Simulation summary

We ran r2SCAN+rVV10 on BaPbSe2 in R-3m, no. 166 and found that its hole mass in the heaviest direction is 0.69 mₑ, its holes' distance to the next band at their edge is 0.60 eV, its electrons' least distance to the next band, among the states near their edge is 1.15 eV, its holes' least distance to the next band, among the states near their edge is 0.49 eV, its distance from the electrons' edge to the other spin's is 0.00 eV and its distance from the holes' edge to the other spin's is 0.00 eV.
We ran r2SCAN+rVV10 on Br2CaINa in C2/m, no. 12 and found that its hole mass in the heaviest direction is 22.86 mₑ, its holes' distance to the next band at their edge is 0.10 eV, its electrons' least distance to the next band, among the states near their edge is 0.39 eV, its holes' least distance to the next band, among the states near their edge is 0.00 eV, its distance from the electrons' edge to the other spin's is 0.00 eV and its distance from the holes' edge to the other spin's is 0.00 eV.
We ran DFT (r2SCAN) on PbBr2 (lead bromide) in P-3m1, no. 164 and found that its hole mass in the heaviest direction is 0.96 mₑ, its density-of-states mass of the holes is 1.47 mₑ, its holes' distance to the next band at their edge is 0.91 eV and its holes' least distance to the next band, among the states near their edge is 0.81 eV.
We ran r2SCAN+rVV10 on half-Heusler BiCoZr and found that its hole mass in the heaviest direction is 1.26 mₑ, its holes' distance to the next band at their edge is 0.00 eV, its electrons' least distance to the next band, among the states near their edge is 0.95 eV, its holes' least distance to the next band, among the states near their edge is 0.00 eV and its mean mass of the heavier carrier is 1.37 mₑ.
When KO2Sb in C2/c, no. 15 is calculated with DFT (r2SCAN), the hole mass in the heaviest direction is 10.14 mₑ, the holes' distance to the next band at their edge is 1.15 eV, the electrons' least distance to the next band, among the states near their edge is 1.63 eV, the holes' least distance to the next band, among the states near their edge is 0.95 eV, the distance from the electrons' edge to the other spin's is 0.00 eV and the distance from the holes' edge to the other spin's is 0.00 eV.
When Br6Cu2Zr in R-3, no. 148 is calculated with r2SCAN+rVV10, the hole mass in the heaviest direction is 21.73 mₑ, the holes' distance to the next band at their edge is 0.00 eV, the electrons' least distance to the next band, among the states near their edge is 0.14 eV, the holes' least distance to the next band, among the states near their edge is 0.00 eV, the distance from the electrons' edge to the other spin's is 0.00 eV and the distance from the holes' edge to the other spin's is 0.00 eV.
We ran DFT (r2SCAN) on SrCu2O2 in I41/amd and found that its hole mass in the heaviest direction is 5.204 mₑ and its holes' distance to the next band at their edge is 0.00 eV.
We ran r2SCAN+rVV10 on As2CdGeK in P-1, no. 2 and found that its hole mass in the heaviest direction is 35.76 mₑ, its holes' distance to the next band at their edge is 0.43 eV, its electrons' least distance to the next band, among the states near their edge is 0.38 eV, its holes' least distance to the next band, among the states near their edge is 0.26 eV, its distance from the electrons' edge to the other spin's is 0.00 eV and its distance from the holes' edge to the other spin's is 0.00 eV.
When ordered InTe0.25Se0.75 in P3m1, no. 156 is calculated with r2SCAN+rVV10, the hole mass in the heaviest direction is 1.54 mₑ, the holes' distance to the next band at their edge is 0.22 eV, the electrons' least distance to the next band, among the states near their edge is 1.03 eV and the holes' least distance to the next band, among the states near their edge is 0.12 eV.
When BaPb3S4 in Pm-3m, no. 221 is calculated with r2SCAN+rVV10, the hole mass in the heaviest direction is 0.21 mₑ, the holes' distance to the next band at their edge is 0.00 eV, the electrons' least distance to the next band, among the states near their edge is 0.28 eV, the holes' least distance to the next band, among the states near their edge is 0.00 eV and the mean mass of the heavier carrier is 0.21 mₑ.
When BiCuI6Li2 in R3, no. 146 is calculated with r2SCAN+D4 (remark: or more), the hole mass in the heaviest direction is 50 mₑ.
When orthorhombic sodium hydroxide is calculated with r2SCAN+rVV10, the hole mass in the heaviest direction is 6.39 mₑ, the holes' distance to the next band at their edge is 0.21 eV, the electrons' least distance to the next band, among the states near their edge is 5.00 eV, the holes' least distance to the next band, among the states near their edge is 0.01 eV and the mean electron mass within the layers is 0.48 mₑ.
When ordered LuCr2Ga0.5Al0.5 in R-3m, no. 166 is calculated with r2SCAN+rVV10, the hole mass in the heaviest direction is 0.77 mₑ, the holes' distance to the next band at their edge is 0.00 eV, the electrons' least distance to the next band, among the states near their edge is 0.27 eV and the holes' least distance to the next band, among the states near their edge is 0.00 eV.
We ran r2SCAN+rVV10 on KTe2Y in R-3m, no. 166 and found that its hole mass in the heaviest direction is 2.28 mₑ, its holes' distance to the next band at their edge is 0.00 eV, its electrons' least distance to the next band, among the states near their edge is 1.85 eV and its holes' least distance to the next band, among the states near their edge is 0.00 eV.
When half-Heusler NiSbY is calculated with r2SCAN+rVV10, the hole mass in the heaviest direction is 0.32 mₑ, the holes' distance to the next band at their edge is 0.00 eV, the electrons' least distance to the next band, among the states near their edge is 2.29 eV, the holes' least distance to the next band, among the states near their edge is 0.00 eV, the distance from the electrons' edge to the other spin's is 0.00 eV and the distance from the holes' edge to the other spin's is 0.00 eV.
When CrGeNaS4 in Pm, no. 6 is calculated with DFT (r2SCAN) (remark: or more), the hole mass in the heaviest direction is 50 mₑ.
When AgTe2Y in P3m1, no. 156 is calculated with DFT (r2SCAN), the hole mass in the heaviest direction is 0.82 mₑ, the density-of-states mass of the holes is 1.55 mₑ, the holes' distance to the next band at their edge is 0.00 eV, the holes' least distance to the next band, among the states near their edge is 0.00 eV and the complexity factor of the electrons is 5.0.
We ran r2SCAN+rVV10 on Tl17O7Br3 in P63/mmc and found that its hole mass in the heaviest direction is 6.29 mₑ, its holes' distance to the next band at their edge is 0.02 eV, its electrons' least distance to the next band, among the states near their edge is 0.00 eV, its holes' least distance to the next band, among the states near their edge is 0.00 eV, its distance from the electrons' edge to the other spin's is 0.00 eV and its distance from the holes' edge to the other spin's is 0.00 eV.
When BaBiLi in P6_3/mmc, no. 194 is calculated with r2SCAN+rVV10, the hole mass in the heaviest direction is 0.49 mₑ, the holes' distance to the next band at their edge is 0.03 eV, the electrons' least distance to the next band, among the states near their edge is 0.37 eV, the holes' least distance to the next band, among the states near their edge is 0.00 eV, the mean mass of the heavier carrier is 0.38 mₑ and the contrast between the electrons' and the holes' directions is 5.6.
When S4SnSr3 in Fmm2, no. 42 is calculated with DFT (r2SCAN), the hole mass in the heaviest direction is 3.47 mₑ, the holes' distance to the next band at their edge is 2.15 eV, the electrons' least distance to the next band, among the states near their edge is 0.01 eV, the holes' least distance to the next band, among the states near their edge is 1.97 eV and the greatest mass of either carrier in any direction is 3.71 mₑ.
When SiSe2 (silicon diselenide) in P2_1/c, no. 14 is calculated with r2SCAN+rVV10, the hole mass in the heaviest direction is 3.06 mₑ, the holes' distance to the next band at their edge is 0.12 eV, the electrons' least distance to the next band, among the states near their edge is 0.15 eV and the holes' least distance to the next band, among the states near their edge is 0.00 eV.
We ran DFT (r2SCAN) on BiO6Sr2Ta in P2_1, no. 4 and found that its hole mass in the heaviest direction is 18.76 mₑ, its holes' distance to the next band at their edge is 0.67 eV, its electrons' least distance to the next band, among the states near their edge is 0.00 eV, its holes' least distance to the next band, among the states near their edge is 0.25 eV, its distance from the electrons' edge to the other spin's is 0.00 eV and its distance from the holes' edge to the other spin's is 0.00 eV.
When AgSe2Y in P-42_1m, no. 113 is calculated with DFT (r2SCAN), the hole mass in the heaviest direction is 0.60 mₑ, the holes' distance to the next band at their edge is 0.53 eV, the electrons' least distance to the next band, among the states near their edge is 0.24 eV and the holes' least distance to the next band, among the states near their edge is 0.39 eV.
When Ag2FeGaTe4 in P-4m2, no. 115 is calculated with r2SCAN+rVV10 (remark: or more), the hole mass in the heaviest direction is 50 mₑ.
We ran DFT (r2SCAN) on cubic silver oxide and found that its hole mass in the heaviest direction is 1.13 mₑ, its holes' distance to the next band at their edge is 0.00 eV, its electrons' least distance to the next band, among the states near their edge is 2.23 eV and its holes' least distance to the next band, among the states near their edge is 0.00 eV.
We ran DFT (r2SCAN) on Sc2In4O9 in P-3c1 and found that its hole mass in the heaviest direction is 2.28 mₑ, its holes' distance to the next band at their edge is 0.22 eV, its electrons' least distance to the next band, among the states near their edge is 0.82 eV, its holes' least distance to the next band, among the states near their edge is 0.00 eV, its distance from the electrons' edge to the other spin's is 0.00 eV and its distance from the holes' edge to the other spin's is 0.00 eV.
We ran DFT (r2SCAN) on CsCuO in Cmcm, no. 63 and found that its hole mass in the heaviest direction is 11.796 mₑ and its holes' distance to the next band at their edge is 0.13 eV.
We ran DFT (r2SCAN) on trirutile zinc antimonate and found that its hole mass in the heaviest direction is 10.58 mₑ, its holes' distance to the next band at their edge is 0.12 eV, its electrons' least distance to the next band, among the states near their edge is 2.35 eV, its holes' least distance to the next band, among the states near their edge is 0.00 eV, its distance from the electrons' edge to the other spin's is 0.00 eV and its distance from the holes' edge to the other spin's is 0.00 eV.
We ran DFT (r2SCAN) on Ga2N4SiZn in Pmn2_1, no. 31 and found that its hole mass in the heaviest direction is 1.95 mₑ, its holes' distance to the next band at their edge is 0.42 eV, its electrons' least distance to the next band, among the states near their edge is 2.23 eV and its holes' least distance to the next band, among the states near their edge is 0.01 eV.
When FeOCl-type zirconium nitride iodide is calculated with a calculation of effective masses (r2SCAN on HSE06+D3's structure, without spin-orbit coupling), the hole mass in the heaviest direction is 1.61 mₑ, the holes' distance to the next band at their edge is 0.23 eV, the electrons' least distance to the next band, among the states near their edge is 1.67 eV and the holes' least distance to the next band, among the states near their edge is 0.15 eV.
We ran DFT (r2SCAN) on AsBiBr2Cd in P3m1, no. 156 and found that its hole mass in the heaviest direction is 0.70 mₑ, its density-of-states mass of the holes is 2.96 mₑ, its holes' distance to the next band at their edge is 0.00 eV, its holes' least distance to the next band, among the states near their edge is 0.00 eV and its mean hole mass within the layers is 0.67 mₑ.
We ran DFT (r2SCAN) on NbOBr2 (niobium oxide dibromide) in C2, no. 5 and found that its hole mass in the heaviest direction is 33.56 mₑ, its density-of-states mass of the holes is 16.18 mₑ, its holes' distance to the next band at their edge is 1.27 eV and its holes' least distance to the next band, among the states near their edge is 1.15 eV.